r2SCAN run on Ag3CuAu8 (space group C222) finished: D_calc = 13.82 g/cc, nearest-neighbor distance averaged over all atoms = 2.694 angstrom, unit cell dimension a = 5.463 angstrom, lattice parameter c = 8.867 angstrom, d_avg (Au site to first-shell neighbours) = 3.151 angstrom
GW (G₀W₀@PBE) run on NaCl-type KH finished: calculated lowest direct band-gap energy E_dir = 6.111 eV
PET-MAD-S 1.6 (machine-learned potential) run on Y2PCl3 (space group P4/mmm), +1% uniaxial strain along [110] finished: strain-induced change in total energy = 0.760 meV per atom, uniaxial normal stress (compression negative) = 0.890 GPa
MACE-MPA-0 (machine-learned potential) run on CoNi3Si4 (space group R3), (0001) biaxial strain, ε∥ = +2%, ε⊥ = 0 finished: strain-induced change in total energy = 11.42 meV per atom, mean biaxial stress (tension positive) = 7.792 GPa
MACE-MPA-0 (machine-learned potential) run on InGa3N2As2 (space group Pm), +0.5% uniaxial strain along [010] finished: atomic volume = 18.4 Å3/atom
HSE03 run on Ba2HfZrO6 (space group P4/mmm) finished: calculated lowest direct band-gap energy E_dir = 4.809 eV
PBE run on K2CuBiI6 (space group Fm-3m) finished: hole conductivity effective mass (directional harmonic mean) = 0.344 mₑ
PBE+D3(BJ) run on MoSSe (space group P-6m2) finished: atomic volume = 18.4 Å3/atom
r2SCAN run on K6ZnSe4 (space group P63mc), P = 1.5 GPa finished: hole conductivity effective mass (directional harmonic mean) = 1.097 mₑ
SevenNet-0 (machine-learned potential) run on R8 Si (space group R-3), (0001) plane strained biaxially by -1% finished: wavenumber of the lowest-lying optical phonon at the Brillouin zone centre (negative if imaginary) = 107.4 cm⁻¹
r2SCAN run on HfTiTa2Si8 (space group Pm), (001) plane strained biaxially by -1.2% finished: longest Ti–X distance (X = first-shell neighbor) = 2.848 angstrom, strain perpendicular to the (001) plane = 1.092 %
PBE run on WCo2Cu (space group P3m1) finished: calculated bandgap energy = 0.00 eV
r2SCAN run on FeCo3PtNi3 (space group P4mm) finished: calculated bandgap energy = 0.00 eV
PBEsol run on rutile-type ZrO2, (001) plane strained biaxially by -1% finished: static relative permittivity = 34.7 [measured: ZrO2 (phase not stated): static permittivity 25 (gate dielectric)]
PET-MAD-S 1.6 (machine-learned potential) run on GeSi3 (space group P-4m2) finished: atomic volume = 20.8 Å3/atom
r²SCAN+rVV10 run on Ba2ZrPbO6 (space group Fm-3m), (111) plane strained biaxially by -1.5% finished: calculated bandgap energy = 2.84 eV